Crystal, Space group, Theory, Result
MgCdS2, C2/m, r²SCAN, distance between the nearest magnesium and sulfur atoms 2.63 angstrom; distance between the nearest cadmium and sulfur atoms 2.69 angstrom
Rh2TiZr, #63, r²SCAN, distance between the nearest titanium and rhodium atoms 2.57 angstrom; distance between the nearest zirconium and rhodium atoms 2.75 angstrom
C26H38Ge2N4, #2, r²SCAN+rVV10, distance between the nearest hydrogen and carbon atoms 1.08 angstrom; distance between the nearest nitrogen and carbon atoms 1.37 angstrom; C–C nearest-neighbor distance 1.39 angstrom; distance between the nearest nitrogen and germanium atoms 1.87 angstrom
PtPd12Fe6, #148, r²SCAN, distance between the nearest iron and palladium atoms 2.63 angstrom; distance between the nearest palladium and platinum atoms 2.77 angstrom
Rh5Sr2Si4, #69, r²SCAN, distance between the nearest rhodium and silicon atoms 2.36 angstrom; distance between the nearest strontium and silicon atoms 3.30 angstrom
AgTa4Se6S2, C2/m, r²SCAN+rVV10, distance between the nearest tantalum and sulfur atoms 2.43 angstrom; distance between the nearest tantalum and selenium atoms 2.60 angstrom; distance between the nearest silver and selenium atoms 2.77 angstrom
spinel MoAg2O4, -, r²SCAN, distance between the nearest molybdenum and oxygen atoms 1.78 angstrom; distance between the nearest silver and oxygen atoms 2.47 angstrom
GaPtRhSc, #119, r²SCAN, distance between the nearest rhodium and gallium atoms 2.73 angstrom; distance between the nearest scandium and platinum atoms 2.73 angstrom; distance between the nearest scandium and rhodium atoms 2.73 angstrom
PuPa3N7, #63, r²SCAN, distance between the nearest plutonium and nitrogen atoms 2.14 angstrom; distance between the nearest protactinium and nitrogen atoms 2.24 angstrom
PbLi2NaF8, #10, r²SCAN, distance between the nearest lithium and fluorine atoms 1.92 angstrom; F–F nearest-neighbor distance 2.03 angstrom; distance between the nearest lead and fluorine atoms 2.07 angstrom; distance between the nearest sodium and fluorine atoms 2.27 angstrom
La4ScZn5, P4/mmm, r²SCAN, Zn–Zn nearest-neighbor distance 2.80 angstrom; distance between the nearest scandium and zinc atoms 2.93 angstrom; distance between the nearest lanthanum and zinc atoms 3.21 angstrom
Bi3Au11, #71, r²SCAN, Au–Au nearest-neighbor distance 2.77 angstrom; distance between the nearest gold and bismuth atoms 2.99 angstrom